compound  system  functional  remark  result
amorphous Ga-Zn oxide (Ga:Zn = 1:2)  O atom (bonded to 2 Ga and 1 Zn; 3.80 Å from the defect) at an O vacancy (charge +2; the missing O was bonded to 1 Ga and 2 Zn; nearest metals Zn at 2.5 Å, Zn at 2.5 Å, Ga at 2.9 Å, Ga at 3.1 Å and Ga at 3.4 Å)  LAK on r2SCAN geometries  such values missed their lab check; a learned potential made the glass; includes a lasting rearrangement of the glass  NQCC C_Q for ¹⁷O 5.31 MHz
amorphous Al2O3 with 7.2 OH per nm²  inhibitor layer of CF3COOH (bound by CF3COOH + OH* → C2O2F3* + H2O), 1.11 nm² cell  r2SCAN+rVV10  this method missed its lab check on layers' densities and losses; one patch of a glass that a learned potential made; the slab has a lower form  saturated surface coverage, with filling stopped when sites run out or the energy gain per further molecule is more than 0.9 eV below that of the first 3.6 molecules per nm²
tetragonal SrTiO3(001) exposing a bare TiO2 surface plane  etch step *TiF + HF(g) → *TiF-F + H (on 1 O) (HF splitting its H-F bond; once the site has reacted with 1 HF), lateral cell area of 1.21 nm²  r2SCAN+rVV10  -  Bader atomic charge of the reacting titanium atom in the transition-state structure 2.34 e; Bader atomic charge of the reacting oxygen atom in the transition-state structure -1.36 e; Bader atomic charge of the reacting fluorine atom in the transition-state structure -0.77 e; Bader atomic charge of the reacting hydrogen atom in the transition-state structure 0.65 e
Li/Si co-substituted wurtzite GaN with cation-site fractions of 8.33% Li and 16.7% Si  zero pressure, one Ga36Si8Li4N48 SQS  LDA  not checked against measurements  vL along c at constant D 8.41 km s⁻¹